{"formula": "In5P3S3", "sg": "Pmm2", "xc": "r2SCAN+rVV10", "average electron effective mass [m_e]": 0.16}
{"formula": "Dy2O2CN2", "sg": "P-3m1", "xc": "DFT (r2SCAN)", "remark": "4f levels left out", "pressure coefficient of the band gap dE_g/dP [meV/GPa]": 13.1, "computed volumetric deformation potential of the energy gap [eV]": -1.76, "computed rate of change of the minimum vertical gap with the natural logarithm of volume [eV]": -1.96, "hydrostatic bulk modulus [GPa]": 135}
{"formula": "YLuO3", "sg": "C2", "xc": "DFT (r2SCAN)", "pressure coefficient of the band gap dE_g/dP [meV/GPa]": 19.4, "computed volumetric deformation potential of the energy gap [eV]": -3.04, "computed rate of change of the minimum vertical gap with the natural logarithm of volume [eV]": -3.04, "hydrostatic bulk modulus [GPa]": 157}
{"formula": "GaFe8Zr3", "sg": "P3m1", "xc": "DFT (r2SCAN)", "net magnetization [μB/atom]": 1.3}
{"formula": "RhNiLaP2", "sg": "P4/nmm", "xc": "DFT (r2SCAN)", "C11 [GPa]": 229, "C12 [GPa]": 97.4, "C13 [GPa]": 108, "C33 [GPa]": 229, "C44 [GPa]": 82.8, "C66 [GPa]": 50.3}
{"formula": "CeCsS2F", "sg": "P2_1/m", "xc": "r2SCAN+rVV10", "number of electrons in occupied 3p states per S atom": 4.6, "VBM-referenced center of mass of the occupied S 3p partial DOS [eV]": -0.86, "number of electrons in occupied 2p states per F atom": 5.5, "VBM-referenced center of mass of the occupied F 2p partial DOS [eV]": -3.84}
{"formula": "NpLiRbSe3", "sg": "P2_1/m", "xc": "r2SCAN+rVV10 shifted to the HSE06 gap", "n(589 nm) at 31° from the a axis": 2.26, "refractive index at 589 nm in a direction 13° from the b axis": 2.55, "n (λ = 589 nm, E at 50° to c)": 2.68}
{"formula": "BaSeS2", "sg": "P-42_1m", "xc": "r2SCAN+rVV10", "C11 [GPa]": 73.6, "C12 [GPa]": 37.0, "C13 [GPa]": 22.0, "C33 [GPa]": 67.9, "C44 [GPa]": 29.3, "C66 [GPa]": 39.2}
{"formula": "C5H10N10O2", "sg": "P-1", "xc": "hybrid DFT (HSE06)", "computed Eg (direct) [eV]": 4.60, "computed fundamental gap including spin–orbit effects [eV]": 4.58}
{"formula": "UPaCaS6", "sg": "P-31c", "xc": "r2SCAN+rVV10", "spacing between the uppermost valence band and the next one of like spin [eV]": 0.00, "depth of the opposite-spin valence-band top below the VBM [eV]": 0.43}
{"formula": "Rb5SbS4Br2", "sg": "Amm2", "xc": "r2SCAN+rVV10", "⟨V_Bader⟩(Rb) [Å³]": 29.1, "⟨V_Bader⟩(Sb) [Å³]": 19.1, "⟨V_Bader⟩(S) [Å³]": 39.1, "⟨V_Bader⟩(Br) [Å³]": 45.1}
{"formula": "YbGdSe3", "sg": "Cmcm", "xc": "hybrid DFT (HSE06)", "computed Eg [eV]": 1.0}
{"formula": "Ag6PF12", "sg": "R-3", "xc": "DFT (r2SCAN)", "Bader partial charge averaged over Ag sites [e]": 0.88, "Bader partial charge averaged over P sites [e]": 3.99, "Bader partial charge averaged over F sites [e]": -0.77}
{"formula": "stannous sulfate", "sg": "P-1", "xc": "r2SCAN+rVV10", "electron effective mass me* at 18° to [1−10] [m_e]": 1.1, "electron effective mass me* at 22° to [10−1] [m_e]": 2.6, "electron effective mass me* at 5° to [111] [m_e]": 2.8}
{"formula": "RbCu2NiCl8", "sg": "P-3", "xc": "r2SCAN+U+rVV10", "Cu local moment [μB]": 0.59, "Ni local moment [μB]": -1.53}
{"formula": "Ba2Pd6GaSi", "sg": "C2/m", "xc": "DFT (r2SCAN)", "ε″ (interband, 3 eV)": 10, "ε″ (interband, 5 eV)": 4.5}
{"formula": "CoKAsO4", "sg": "R-3", "xc": "r2SCAN+U shifted to the HSE06 gap", "ordinary refractive index at 589 nm": 1.74, "refractive index nc at 589 nm": 1.72}
{"formula": "Al4RhFeY2", "sg": "Amm2", "xc": "DFT (r2SCAN)", "resistivity × MFP, worst axis [×10⁻¹⁶ Ω m²]": 36.2}
{"formula": "gamma-tellurium dioxide", "sg": "P2_12_12_1", "xc": "r2SCAN shifted to the HSE06 gap", "threshold energy for direct absorption of 1 per micrometer [eV]": 4.47, "computed excess of the optical onset over the energy gap [eV]": 0.22, "threshold energy for direct absorption of 10 per micrometer [eV]": 4.72, "absorption coefficient at 589 nm from direct transitions [per μm]": 0.00, "maximum theoretical PV efficiency for a 0.5-micrometer-thick absorber (direct absorption only) [%]": 0.0}
{"formula": "GaPSe4", "sg": "P-42c", "xc": "r2SCAN+rVV10", "⟨V_Bader⟩(Ga) [Å³]": 13.8, "⟨V_Bader⟩(P) [Å³]": 15.2, "⟨V_Bader⟩(Se) [Å³]": 34.0}
{"formula": "Fr2AgCmF6", "sg": "Fm-3m", "xc": "r2SCAN shifted to the HSE06 gap", "long-wavelength refractive index": 1.60, "ion-clamped dielectric constant": 2.57, "real refractive index (589 nm)": 1.62, "Abbe number Vd": 65, "threshold energy for direct absorption of 1 per micrometer [eV]": 5.18, "computed excess of the optical onset over the energy gap [eV]": 0.82}
{"formula": "Ti2NiTe4", "sg": "C2/m", "xc": "DFT (r2SCAN)", "intraband plasma frequency [eV]": 1.71, "vF,rms [×10⁵ m/s]": 2.41, "λ × ρ0 [×10⁻¹⁶ Ω m²]": 45.0, "lowest plasma frequency ωp [eV]": 1.56, "max. plasma freq. [eV]": 1.85, "resistivity scaling figure of merit ρλ for the best axis [×10⁻¹⁶ Ω m²]": 37.6}
{"formula": "AuPt2Hf2", "sg": "P4/mbm", "xc": "DFT (r2SCAN)", "intraband plasma frequency [eV]": 4.44, "vF,rms [×10⁵ m/s]": 4.95, "λ × ρ0 [×10⁻¹⁶ Ω m²]": 13.7, "lowest plasma frequency ωp [eV]": 3.71, "max. plasma freq. [eV]": 5.62, "resistivity scaling figure of merit ρλ for the best axis [×10⁻¹⁶ Ω m²]": 9.56}
{"formula": "C2H12F5N6Sb", "sg": "C2/m", "xc": "r2SCAN+rVV10", "N–H nearest-neighbor distance [Å]": 1.01, "C–N nearest-neighbor distance [Å]": 1.33, "H–F nearest-neighbor distance [Å]": 1.79, "Sb–F nearest-neighbor distance [Å]": 1.95}